amorphous In-Ga-Zn-O (In:Ga:Zn = 3:2:1), In atom (bonded to 5 O; 3.56 Å from the defect) at an O vacancy (charge +2; the missing O was bonded to 4 In; nearest metals In at 2.3 Å, In at 2.4 Å, In at 2.6 Å, In at 2.7 Å and Ga at 3.3 Å) | HSE06 on r2SCAN geometries (remark: such values missed their lab check, which had only other elements; a learned potential made the glass; the structure isn't a minimum in HSE06) | ¹¹⁵In C_Q -207 MHz
amorphous In-Zn oxide (In:Zn = 1:3), In atom (bonded to 6 O at 2.07 to 2.33 Å), defect-free, quenched sample 5 | r²SCAN (remark: such values missed their lab check, which had only other elements; a learned potential made the glass) | ¹¹⁵In C_Q -164 MHz | quadrupolar asymmetry 0.51
amorphous In-Ga-O with In:Ga = 2:1, In atom (bonded to 5 O at 2.07 to 2.34 Å), melt-quench model no. 6, without defects | HSE06 on r2SCAN geometries (remark: such values missed their lab check, which had only other elements; a learned potential made the glass) | ¹¹⁵In C_Q -138 MHz
amorphous In-Zn-O with In:Zn = 5:1, In atom (bonded to 5 O; to 6 O without the defect; 2.50 Å from the defect) at an O vacancy holding two H (charge +2; as one H on metal and a hydroxyl; the missing O was bonded to 2 In and 1 Zn; nearest metals Zn at 1.9 Å, In at 2.3 Å, In at 2.5 Å, Zn at 2.7 Å and In at 3.4 Å) | HSE06 on r2SCAN geometries (remark: such values missed their lab check, which had only other elements; a learned potential made the glass) | ¹¹⁵In C_Q -250 MHz
amorphous In-Ga-Zn-O (In:Ga:Zn = 4:1:1), In atom (bonded to 6 O; to 5 O without the defect; 2.51 Å from the defect) at interstitial H (charge -1; as a hydroxyl; nearest metals In at 2.4 Å, Ga at 2.5 Å, In at 2.5 Å, In at 2.6 Å and Zn at 2.7 Å) | HSE06 on r2SCAN geometries (remark: such values missed their lab check, which had only other elements; a learned potential made the glass; it may ionize in a larger cell; metals trap two of the electrons, and in HSE06 such forms are almost never as stable as charge +1; includes a lasting rearrangement of the glass) | ¹¹⁵In C_Q -274 MHz
amorphous In-Ga-O with In:Ga = 3:1, In atom (bonded to 5 O; 3.39 Å from the defect) at an O vacancy holding two H (charge 0; as two H on metals; the missing O was bonded to 3 In and 1 Ga; nearest metals Ga at 2.1 Å, In at 2.2 Å, In at 2.2 Å, In at 2.3 Å and In at 3.6 Å) | r²SCAN (remark: such values missed their lab check, which had only other elements; a learned potential made the glass) | ¹¹⁵In C_Q -77 MHz | quadrupolar asymmetry 0.86
amorphous In-Ga oxide (In:Ga = 1:1), In atom (bonded to 5 O at 2.05 to 2.21 Å), defect-free, quenched sample 5 | r²SCAN (remark: such values missed their lab check, which had only other elements; a learned potential made the glass) | ¹¹⁵In C_Q 281 MHz | quadrupolar asymmetry 0.70
amorphous In-Zn-O with In:Zn = 2:1, In atom (bonded to 6 O; 3.85 Å from the defect) at an O vacancy holding one H (charge -1; as H on metal; the missing O was bonded to 2 In and 1 Zn; nearest metals In at 1.4 Å, In at 2.0 Å, Zn at 3.1 Å, Zn at 3.2 Å and In at 3.7 Å) | LAK on r2SCAN geometries (remark: such values missed their lab check, which had only other elements; a learned potential made the glass; metals trap two of the electrons, and in HSE06 such forms are almost never as stable as charge +1; includes a lasting rearrangement of the glass) | ¹¹⁵In C_Q -101 MHz